Calculated properties

Nb3S4 (P6_3/m, hexagonal)
functional: r2SCAN
energy of formation: -1.30 eV per atom

Sr2MgBi2 (Cmc2_1, orthorhombic)
functional: r²SCAN+rVV10
polar well depth upper bound: 48.6 meV/atom
non-polar reference's energy above the crystal: 48.6 meV/atom

KAsO2 (Pbcm), at 300 K
functional: r2SCAN
median speed (heat carriers along the worst direction): 1.4 km/s
median lifetime (heat carriers along the worst direction): 12 ps

Ba2Bi2O5 (P2_1/c, monoclinic)
functional: r2SCAN
mean longitudinal polar phonon: 42 meV